Computed values

NbMo3As6 (Cm), neutral Nb-on-As antisite (site 6 of 6), 30-atom cell, from the pure elements
functional: TM
remark: doubtful: it includes the strain energy of another functional's geometry
energy of formation: 2.2 eV

tetragonal Au$_3$Ge$_4$La$_2$Mn (P-4m2, no. 115), neutral vacancy on the Ge sublattice (V$_\text{Ge}$) (site 3 of 3), 30-atom cell, from the pure elements
functional: DFT-r2SCAN
energy of formation: 1.6 eV

monoclinic Ga$_2$In$_3$N$_8$Y$_3$ (Pm, no. 6), neutral Y-on-In antisite defect (Y$_\text{In}$) (site 1 of 3), 32-atom cell, from the pure elements
functional: r²SCAN+D3(BJ)
energy of formation: -3.1 eV

trigonal C$_4$MoSiW$_2$ (P3m1, no. 156), neutral vacancy on the C sublattice (V$_\text{C}$) (next to 3 Mo and 1 W), 32-atom cell, from the pure elements
functional: DFT-HSE06
remark: doubtful: it includes the strain energy of another functional's geometry
energy of formation: 0.2 eV

tetragonal TaW$_4$ (I4/m, no. 87), neutral vacancy on the W sublattice (V$_\text{W}$), 25-atom cell, Ta-rich
functional: DFT-HSE06
remark: doubtful: it includes the strain energy of another functional's geometry
energy of formation: 4.7 eV

monoclinic Al$_5$In$_3$P$_6$Sb$_2$ (Cm, no. 8), neutral vacancy on the P sublattice (V$_\text{P}$) (site 1 of 6), 48-atom cell, from the pure elements
functional: PET-OMAD-S (machine-learned potential)
energy of formation: 3.8 eV

tetragonal CoPd$_6$Zn (P4/mmm, no. 123), neutral Co-on-Zn antisite defect (Co$_\text{Zn}$), 32-atom cell, from the pure elements
functional: DFT-PBEsol
energy of formation: 1.6 eV

rhombohedral C$_3$Mo$_4$ (R3m, no. 160), neutral vacancy on the Mo sublattice (V$_\text{Mo}$) (site 3 of 4), 28-atom cell, Mo-rich
functional: r²SCAN+SOC
remark: doubtful: it includes the strain energy of another functional's geometry
energy of formation: 2.4 eV

rhombohedral C$_4$MoTi$_3$ (R-3m, no. 166), neutral vacancy on the Mo sublattice (V$_\text{Mo}$), 32-atom cell, from the pure elements
functional: DFT-r2SCAN
energy of formation: 4.8 eV

orthorhombic GeRuTi (Pnma, no. 62), neutral Ge-on-Ti antisite defect (Ge$_\text{Ti}$), 24-atom cell, from the pure elements
functional: DFT-PBEsol
energy of formation: 2.4 eV

tetragonal BaIn$_2$Y (P4/mmm, no. 123), neutral vacancy on the In sublattice (V$_\text{In}$), 32-atom cell, from the pure elements
functional: r²SCAN+SOC
remark: doubtful: it includes the strain energy of another functional's geometry
energy of formation: 1.4 eV

trigonal Ba$_2$Rh (P-3m1, no. 164), neutral vacancy on the Ba sublattice (V$_\text{Ba}$), 27-atom cell, Ba-rich
functional: PET-OMat-S (machine-learned potential)
energy of formation: 2.2 eV

Nb$_3$Se$_8$W, neutral vacancy on the Se sublattice (V$_\text{Se}$) (site 3 of 4) in a sheet, 36-atom cell, from the pure elements
functional: DFT-PBEsol
energy of formation: 2.1 eV

Mn5FeCo6 (Cmmm), neutral Co vacancy (next to 2 Fe and 6 Mn), 36-atom cell, from the pure elements
functional: PET-OMat-S (machine-learned potential)
energy of formation: 1.7 eV

monoclinic CN$_3$Nb$_2$Ta$_6$ (P2/m, no. 10), neutral vacancy on the N sublattice (V$_\text{N}$) (site 1 of 3), 24-atom cell, from the pure elements
functional: DFT-HSE06
remark: doubtful: it includes the strain energy of another functional's geometry
energy of formation: 2.9 eV

hexagonal AsBeNa (P6$_3$/mmc, no. 194), neutral vacancy on the As sublattice (V$_\text{As}$), 54-atom cell, from the pure elements
functional: vdW-DF2
remark: doubtful: it includes the strain energy of another functional's geometry
energy of formation: 4.6 eV

monoclinic MoNb$_{10}$ (C2/m, no. 12), neutral vacancy on the Nb sublattice (V$_\text{Nb}$) (site 2 of 5), 33-atom cell, Nb-rich
functional: DFT-PBEsol
energy of formation: 3.2 eV

hexagonal Ta$_4$V$_3$ (P6/mmm, no. 191), neutral vacancy on the vanadium sublattice (v$_\text{V}$), 28-atom cell, V-rich
functional: DFT-r2SCAN
energy of formation: 3.0 eV

tetragonal GeSi$_2$Sn$_3$ (I-4m2, no. 119), neutral O at an interstitial site (O$_\text{i}$), 30-atom cell, from the pure elements
functional: DFT-HSE06
remark: doubtful: it includes the strain energy of another functional's geometry
energy of formation: -2.1 eV

tetragonal ordered Sn$_{0.4}$Ge$_{0.6}$ (I4$_1$, no. 80), neutral Ge self-interstitial (Ge$_\text{i}$), 30-atom cell, Sn-rich
functional: PET-MAD-S 1.6 (machine-learned potential)
energy of formation: 2.7 eV

trigonal S$_4$Se$_4$VW$_3$ (P3m1, no. 156), neutral Se-on-S antisite defect (Se$_\text{S}$) (site 3 of 4), 36-atom cell, from the pure elements
functional: r²SCAN+D3(BJ)
energy of formation: 0.5 eV

rhombohedral C$_4$NbTaTi$_2$ (R-3m, no. 166), neutral vacancy on the Ta sublattice (V$_\text{Ta}$), 32-atom cell, from the pure elements
functional: DFT-r2SCAN
energy of formation: 6.5 eV

tetragonal Si$_2$Ta$_2$W (P4/mbm, no. 127), neutral Ta-on-W antisite defect (Ta$_\text{W}$), 30-atom cell, from the pure elements
functional: DFT-r2SCAN
energy of formation: -0.7 eV

BaSr2Mg (C2/m), neutral Sr-on-Ba antisite, 32-atom cell, from the pure elements
functional: optB88-vdW
remark: doubtful: it includes the strain energy of another functional's geometry
energy of formation: 0.1 eV